Simulation summary

GGA-PBEsol run on MnFe4PdNi4 (P4mm), Co substituting for Ni (site 3 of 4), 12.5% Co finished: lattice constant a = 2.557 Å, lattice constant c = 17.51 Å, mean distance from the doped site to its 12 nearest neighbours = 2.492 Å, change in volume per atom = 0.186 %
r²SCAN run on CaMgAuIn (Cmc21) finished: lattice constant a = 4.487 Å, lattice constant b = 10.48 Å, lattice constant c = 7.975 Å, density = 6.664 g/cm³, mean distance to the nearest neighbour = 2.841 Å, shortest distance between two atoms = 2.771 Å
r²SCAN run on TlSe-type InGaTe2 (I4/mcm), Y substituting for In, 1 in 8 finished: lattice constant a = 8.379 Å, lattice constant c = 6.829 Å, mean distance from the doped site to its 10 nearest neighbours = 3.448 Å, change in volume per atom = -3.210 %
r²SCAN run on PdAu2Sn6 (C2/m, monoclinic) finished: lattice constant a = 13.21 Å, lattice constant b = 4.977 Å, lattice constant c = 9.362 Å, density = 8.582 g/cm³, mean distance to the nearest neighbour = 2.764 Å, β of the conventional cell = 130.3 °
r²SCAN run on CoGa4Al (I4/mcm) finished: lattice constant a = 6.276 Å, lattice constant c = 9.345 Å
r²SCAN run on TaVO5 (Pnma, orthorhombic), point defect Mo_V, 1/4 substitution finished: lattice constant a = 12.01 Å, lattice constant b = 5.582 Å, lattice constant c = 7.028 Å, mean distance from the doped site to its 4 nearest neighbours = 1.763 Å, change in volume per atom = 1.789 %
rVV10 run on Nb3WS8 (Cm), Ta substituting for Nb (site 3 of 3), 1 in 12 finished: lattice constant a = 5.772 Å, lattice constant b = 3.332 Å, lattice constant c = 24.49 Å, mean distance from the doped site to its 6 nearest neighbours = 2.486 Å, change in volume per atom = 0.150 %
r²SCAN run on MoNi3 (P63/mmc, hexagonal), point defect W_Mo, 1/6 substitution finished: lattice constant a = 5.031 Å, lattice constant c = 4.230 Å, mean distance from the doped site to its 12 nearest neighbours = 2.538 Å, change in volume per atom = 0.062 %